Calculated properties

Pd3Ga (space group P63/mmc, no. 194); r²SCAN; crystallographic density Dx: 11.00 g/cm3; mean nearest-neighbour distance: 2.710 Å; cell length a: 5.554 Å; unit-cell parameter c: 4.397 Å; mean distance d_avg of the 12 nearest atoms from the Ga site: 2.743 Å
Mg4Hg2S5Se (space group P3m1, no. 156); r²SCAN; crystallographic density Dx: 4.205 g/cm3; mean nearest-neighbour distance: 2.486 Å; cell length a: 4.109 Å; unit-cell parameter c: 19.92 Å; mean distance d_avg of the 4 nearest atoms from the Mg site: 2.470 Å
Ga2AlSbSe3 (space group Cm, no. 8); HSE06; crystallographic density Dx: 4.559 g/cm3; mean nearest-neighbour distance: 2.420 Å; cell length a: 13.69 Å; cell length b: 4.006 Å; unit-cell parameter c: 7.063 Å; angle β between the conventional lattice vectors a and c: 99.19 degrees
Ir3Ni4 (space group C2/m); r²SCAN; crystallographic density Dx: 15.79 g/cm3; mean nearest-neighbour distance: 2.538 Å; cell length a: 8.010 Å; cell length b: 3.678 Å; unit-cell parameter c: 5.875 Å; angle β between the conventional lattice vectors a and c: 99.64 degrees